{"formula": "Cu2BeSnTe4", "sg": "I-4", "xc": "r²SCAN+rVV10", "shear modulus of elasticity [GPa]": 27.5, "modulus of elasticity [GPa]": 71.0, "Poisson's ratio ν": 0.29, "D_calc [g cm⁻³]": 5.96, "incompressibility K [GPa]": 56.6, "universal anisotropy factor AU": 0.63}
{"formula": "TiTa5Nb4", "sg": "P4/mmm", "xc": "r2SCAN", "intraband plasma frequency [eV]": 5.77, "√⟨v_F²⟩ [×10⁵ m/s]": 4.20, "bulk resistivity × electron mean free path [×10⁻¹⁶ Ω m²]": 6.69, "lowest plasma frequency ωp [eV]": 4.01, "largest principal plasma frequency [eV]": 6.47, "ρλ along the most favorable axis [×10⁻¹⁶ Ω m²]": 5.34}